Calculations on the (10-10)-plane 180° domain wall of wz-AlN (IDB* boundary on {10-10}, +3% equibiaxial strain ⊥ c) with r2SCAN+rVV10 yield a lav(Al), domain interior of 1.918 Å, a mean Al bond length at the domain wall of 1.915 Å and a mean bond length about Al atoms at the energy maximum along the wall-migration path of 1.929 Å.
Calculations on rutile-phase TiO2 containing 2 Al in place of Ti and 1 vacant O site per 8 formula units (coherent epitaxial (101) film on IrO2, most stable of the arrangements tested, P1 structure) with r2SCAN+rVV10 (remark: not checked against measurements) yield an average Al bond length of 1.874 Å, a minimum first-shell bond length R_min of Al of 1.781 Å, a CN_eff(Al) of 5.4, a maximum aluminum offset with respect to its site in the ideal structure of 0.28 Å, an average Ti bond length of 1.928 Å and a minimum first-shell bond length R_min of Ti of 1.752 Å.